Simulation summary

Formula  Space group  System  Functional  Remark  Result
trigonal Sn₆C₅Ge  P3m1, trigonal  -  LDA  -  formation energy 0.84 eV/atom
orthorhombic Co-Pd compound Co₃Pd  Imm2, orthorhombic  without spin polarization  PBE  doubtful  density of states within about 0.4 eV of the Fermi level 2.532 states/eV per atom